DFT results

tetragonal Co₂RuNi₂Al₅ (P4mm), [001] axis strained by -4.5%, remaining dimensions unchanged by GGA-PBEsol -> near-Fermi-level density of states (DOS, window half-width ≈ 0.2 eV) 0.414 states/eV per atom, DOS spin polarization near EF -0.33 %, maximum local spin moment 0.260 μ_B, tension-positive uniaxial stress -17.95 GPa